We ran r2SCAN+D3(BJ) on CaAuAs (P$\bar{6}$2m, #189) (remark: doubtful: it includes the strain energy of another functional's geometry) and found that its E$_{form}$ is -0.95 eV/atom.

We ran TASK on K3GaF6 (I4/m) and found that its calculated E$_g$ is 9.77 eV.

We ran vdW-DF2 on NbSn$_2$PtS$_8$ (P2/m, #10) (remark: doubtful: it includes the strain energy of another functional's geometry) and found that its E$_{form}$ is -0.61 eV/atom.

When CdH$_{12}$TeO$_9$ (R3, #146) is calculated with PBEsol+D3 (remark: doubtful), the CBM effective mass is 1.74 m0.

We ran HSE12s on Mg$_4$Pd$_3$Cu (Cmmm, #65) (remark: doubtful: it includes the strain energy of another functional's geometry) and found that its ΔE vs. I4/mmm order is 0.601 meV/atom.

When PdCu$_2$Zn$_2$ (R$\bar{3}$m, #166) is calculated with HSE06, the calculated E$_g$ is 0.00 eV.

We ran rev-vdW-DF2 on HfTaSnSe$_6$ (P3m1, #156) and found that its electronic density of states near the Fermi level (within about 0.2 eV) is 0.293 states/eV per atom.

When CaGeAs$_2$O$_8$ (C2/m, #12) is calculated with PBEsol (remark: doubtful), the directional harmonic mean hole mass ⟨1/m$_h$*⟩⁻¹ is 1.914 m0.

We ran r2SCAN+SOC on Sr$_2$CoPt$_3$Si$_4$ (P$\bar{4}$m2, #115) and found that its electronic density of states near the Fermi level (within about 0.2 eV) is 0.435 states/eV per atom, its largest single-site spin moment (m$_{max}$) is 1.203 μB and its maximum absolute m$_{orb}$ over all atomic sites is 0.018 μB.

We ran PBEsol on Rb2PdNiH6 (P-3m1) and found that its G$_H$ is 13.90 GPa, its Young's modulus (Voigt–Reuss–Hill average) is 35.76 GPa, its elastic modulus C$_{11}$ is 37.40 GPa, its elastic modulus C$_{12}$ is 14.13 GPa, its elastic modulus C$_{13}$ is 5.35 GPa and its elastic modulus C$_{33}$ is 165.4 GPa.

When Hg$_4$GeSTe$_4$ (I4mm, #107) is calculated with r2SCAN, the electronic density of states near the Fermi level (within about 0.2 eV) is 0.353 states/eV per atom.

We ran PBEsol on Cr (Im$\bar{3}$m, #229) ((001) plane strained biaxially by +1%) (remark: doubtful: two programs disagree under PBEsol) and found that its extinction coefficient at 589 nm is 4.169 and its extinction coefficient at 193 nm is 1.590.

When Rh$_2$Pd$_3$Pt$_3$ (C222, #21) is calculated with r2SCAN, the electronic density of states near the Fermi level (within about 0.2 eV) is 1.837 states/eV per atom.

When SrPbSn2O6 (I-42m) (-1.5% biaxial strain in the (100) plane) is calculated with r2SCAN, the strong-absorption onset (α = 10 μm⁻¹) is 4.180 eV, the reflectivity R(λ = 589 nm) is 14.53 %, the real refractive index (589 nm) is 2.232, the extinction coefficient at 589 nm is 0.000, the real refractive index (193 nm) is 2.119 and the extinction coefficient at 193 nm is 1.042.

We ran MACE-MPA-0 (machine-learned potential) on L11 PtCu (R-3m) (-1.5% uniaxial strain along [11-20], other dimensions held) and found that its E$_{strain}$ is 3.512 meV/atom and its longitudinal stress in uniaxial tension (+) or compression (−) is -5.532 GPa.

We ran r2SCAN on RbCl (R3m) and found that its CBM effective mass is 0.44 m0. Experiment gives RbCl (Fm-3m) an electron mass of 1 m_e (polaron mass, low magnetic field, approximate, cyclotron resonance).

We ran HSE06 on OsF$_2$I$_2$ (Cmmm, #65) and found that its magnetization M is 0.00 Bohr magnetons per atom.

When TaTiW$_2$ (Pm$\bar{3}$m, #221) is calculated with r2SCAN, the E$_{form}$ is 0.02 eV/atom.

When Al$_2$TaC$_2$ (Immm, #71) (at a pressure of 3 GPa) is calculated with r2SCAN, the lattice parameter a is 3.078 Å, the b is 4.002 Å, the cell parameter along the c axis is 9.476 Å, the volumetric mass density is 7.366 g/cm3, the nearest-neighbor distance averaged over all atoms is 2.048 Å and the shortest bond length from Ta to its first coordination sphere is 2.175 Å.

We ran PBEsol on VWCN (P3m1, #156) (at the lattice parameters of NbWCN) and found that its electronic density of states near the Fermi level (within about 0.2 eV) is 0.639 states/eV per atom.

We ran PET-OMat-S (machine-learned potential) on ordered Zr$_{0.5}$Ti$_{1.5}$Pd$_2$InSb (C2, #5) and found that its bulk modulus B is 115 GPa.

We ran r2SCAN on zircon-type BiVO$_4$ ((100) plane strained biaxially by +1.6%) and found that its directional harmonic mean hole mass ⟨1/m$_h$*⟩⁻¹ is 0.840 m0, its E$_{strain}$ is 5.910 meV/atom and its mean biaxial stress (tension positive) is 4.224 GPa.

When Pb6Cd4Se4TeS5 (Pm) (-4.5% uniaxial strain along [100], other dimensions held) is calculated with HSE06, the calculated E$_g$ is 0.69 eV.

We ran r2SCAN on RuCo$_3$Ag (R3m, #160) and found that its magnetization M is 1.30 Bohr magnetons per atom.

We ran rVV10 on C$_{17}$H$_{22}$B$_{10}$ (P$\bar{1}$, #2) (at a pressure of 6 GPa) (remark: doubtful: the cell isn't fully relaxed) and found that its directional harmonic mean hole mass ⟨1/m$_h$*⟩⁻¹ is 2.313 m0.

When ordered SnS$_{1.5}$Se$_{0.25}$Te$_{0.25}$ (R3m, #160) is calculated with PET-OMat-S (machine-learned potential), the elastic modulus C$_{44}$ is 20.58 GPa, the ν (Hill average) is 0.232, the isotropic aggregate V$_P$ is 3.770 km/s, the transverse sound velocity v$_t$ of the polycrystalline aggregate is 2.227 km/s and the θ$_D$ from elastic constants is 248.0 K.

When Cs$_4$KCuO$_2$Te (P4/mmm, #123) is calculated with DD-r2SCANH, the calculated E$_g$ is 3.01 eV.

When C3H9Br2ISe (C2/c) is calculated with PBEsol (remark: doubtful), the CBM effective mass is 3.75 m0.

When Y$_8$CoAg$_2$ (C2/m, #12) is calculated with PBEsol, the E$_{form}$ is -0.13 eV/atom.

When C$_{10}$H$_{24}$Cu$_2$N$_4$O$_8$ (P$\bar{1}$, #2) is calculated with MVS (remark: not the ground state; doubtful), the CBM effective mass is 3.42 m0.

When Zr$_4$Co$_7$Ge$_6$ (Im$\bar{3}$m, #229) is calculated with r2SCAN, the electronic density of states near the Fermi level (within about 0.4 eV) is 0.517 states/eV per atom.

When Ge3Si3C4 (R3m) is calculated with r2SCAN, the calculated E$_g$ is 0.00 eV.